Calculated properties

Task: estimate the r2SCAN+rVV10 result for one Au atom on unsupported 1H-MoS2 monolayer at 4% biaxial tensile strain with a closest pair of S vacancies split between the two faces (at the top of the penetration barrier).
Answer: distance from the sheet's mid-plane 0.00 Å, Bader charge of Au -0.71 e, Hirshfeld moment of Au 0.01 μB, net spin moment 1 μB, shortest Au-Mo distance 2.40 Å and deformation energy of the sheet 2.10 eV

Task: estimate the r2SCAN+rVV10 result for free-standing defect-free H-phase WSe2 monolayer with one Mn adatom, at 6% biaxial tensile strain (at the site of strongest binding).
Answer: distance from the sheet's mid-plane 0.01 Å, Bader charge of Mn 0.62 e, Hirshfeld moment of Mn 2.69 μB, net spin moment 3 μB, shortest Mn-W distance 2.39 Å and shortest Mn-Se distance 2.58 Å

Q: What does r2SCAN+rVV10 give for one He atom on free-standing monolayer h-BN with a 13-atom hole (the three rings about one B) whose 9 rim atoms each carry one H (in its physisorption well)?
A: The distance from the sheet's mid-plane is 0.25 Å, the lateral distance from the defect's centre is 0.02 Å, the Bader charge of He is 0.00 e, the shortest distance from the guest He to the sheet's H is 2.93 Å, the largest displacement of an atom of the sheet is 0.04 Å and the net spin moment is 0.00 μB.

Task: estimate the r2SCAN+rVV10 result for one Pb atom on a free-standing 1H-WSe2 monolayer with an Se tetravacancy, two adjacent sites vacant in both the top and bottom faces (at its adsorption site) (remark: this method missed its lab check).
Answer: distance from the sheet's mid-plane 2.44 Å

Task: estimate the r2SCAN+rVV10 result for one Br atom on freestanding h-BN monolayer with a 4-atom nanopore (one N and its 3 nearest neighbours missing) (at its landing site) (remark: bonds of the sheet break open).
Answer: distance from the sheet's mid-plane 1.12 Å, Bader charge of Br 0.39 e, magnetic moment in the PAW sphere of Br 0.18 μB, shortest distance from the guest Br to the sheet's N 1.85 Å, largest displacement of an atom of the sheet 0.81 Å and net spin moment 1 μB

Q: What does r2SCAN+rVV10 give for Re/1H-MoTe2 free-standing monolayer with one Te2 double vacancy, both Te atoms of a column removed (one Re atom) (at its adsorption site) (remark: this method missed its lab check)?
A: The distance from the sheet's mid-plane is 1.25 Å.

Q: What does r2SCAN+rVV10 give for Zn/1H-MoTe2 free-standing monolayer with one Te2 double vacancy, both Te atoms of a column removed (one Zn atom) (at the top of the penetration barrier) (remark: the path didn't fully converge)?
A: The distance from the sheet's mid-plane is 0.91 Å, the Bader charge of Zn is 0.07 e, the Hirshfeld moment of Zn is 0.07 μB, the net spin moment is 2 μB, the shortest Zn-Mo distance is 2.56 Å and the deformation energy of the sheet is 2.32 eV.

Task: estimate the r2SCAN+rVV10 result for one In atom adsorbed on 6% biaxially tensile-strained free-standing pristine graphene (at the top of the penetration barrier).
Answer: distance from the sheet's mid-plane 1.17 Å, Bader charge of In 1.18 e, Hirshfeld moment of In 0.29 μB, net spin moment 1 μB, shortest In-C distance 2.11 Å and deformation energy of the sheet 10.56 eV

Task: estimate the r2SCAN+rVV10 result for one Ir atom on a free-standing octahedral (1T) PtSe2 monolayer missing one Se atom from the upper face and a nearest Se atom from the lower face (at the site of strongest binding) (remark: a lower state that displaces an atom of the sheet isn't counted).
Answer: distance from the sheet's mid-plane 0.78 Å, Bader charge of Ir 0.16 e, Hirshfeld moment of Ir 0.04 μB, net spin moment 1 μB, shortest Ir-Se distance 2.34 Å and shortest Ir-Pt distance 2.68 Å

Task: estimate the rev-vdW-DF2 result for one Re atom on free-standing monolayer 1H-NbS2 with two S vacancies, one in each face and as close as they can be (where it lands) (remark: the same calculation in r2SCAN+rVV10 missed its lab check).
Answer: distance from the sheet's mid-plane 1.29 Å

Q: What does r2SCAN+rVV10 give for one F atom on free-standing graphene with a divacancy whose 4 rim atoms are replaced by N (at the top of the permeation barrier)?
A: The distance from the sheet's mid-plane is 0.26 Å, the Bader charge of F is -0.29 e, the magnetic moment in the PAW sphere of F is 0.02 μB, the shortest distance from the guest F to the sheet's N is 1.35 Å, the largest displacement of an atom of the sheet is 0.59 Å and the deformation energy of the sheet is 0.94 eV.

Q: What does r2SCAN+rVV10 give for one Hf atom on a free-standing octahedral (1T) HfS2 monolayer missing one S atom from the upper face and a nearest S atom from the lower face (at the top of the penetration barrier)?
A: The distance from the sheet's mid-plane is 1.20 Å, the Bader charge of Hf is 1.33 e, the shortest Hf-S distance is 2.40 Å, the shortest Hf-Hf distance is 2.99 Å and the deformation energy of the sheet is 3.14 eV.